DFT results

[r2SCAN+rVV10] Cu2Zn3S4 (P21): ΔEf = -0.69 eV per atom
[r2SCAN+rVV10] NbVS6 (100) surface (Pm) (remark: may be polar): specific surface energy = 0.36 J/m^2
[DFT (r2SCAN)] MgBe2H6 (P21): weight fraction released as H2 in the first step = 8.33 %
[DFT (r2SCAN)] Sc2Ge (I4/mmm): volumetric mass density = 3.94 g/cm³, energy above the convex hull of competing phases = 265 meV/atom, E_coh = 4.53 eV per atom, N(EF) = 0.74 per eV per atom
[DFT (r2SCAN)] SnSi5 (P21/m): volumetric mass density = 3.26 g/cm³, energy above the convex hull of competing phases = 48 meV/atom, E_coh = 4.39 eV per atom, N(EF) = 0.09 per eV per atom
[DFT (r2SCAN)] B5C2 (Pnma): modulus of elasticity in shear = 237 GPa, E = 543 GPa
[the RPA on two polymorphs] alpha-FeF3: RPA correction to the energy difference E − E_start = 0.0 meV/atom, ΔE_RPA relative to the initial structure = 0.0 meV/atom
[r2SCAN+U] Ca4MgO5 (R-3m), without spin polarization: volume = 12.9 Å^3/atom
[r2SCAN+U] V2O3 (P-1): energy above the convex hull of competing phases = 27 meV/atom
[DFT (r2SCAN)] Ti2GeWN6 (P2_1/c): volume = 12.1 Å^3/atom
[r2SCAN+rVV10] Mn7Ge3 (Cmcm): net magnetization = 0.00 μ_B/atom
[r2SCAN+U] HoCdMnScO6 (R3): ΔEf = -2.79 eV per atom
[DFT (r2SCAN)] rutile PtO2: ΔEf = -0.59 eV per atom [observed: PtO2 (phase not stated): formation enthalpy -133.3 kJ/mol]
[r2SCAN+rVV10] AuGeSe3 (P2_1/m): net magnetization = 0.00 μ_B/atom
[DFT (r2SCAN)] GaTaO2 (Cmmm): volume = 16.2 Å^3/atom
[r2SCAN+U+rVV10] CrTiF8 (Cmm2): ΔEf = -3.07 eV per atom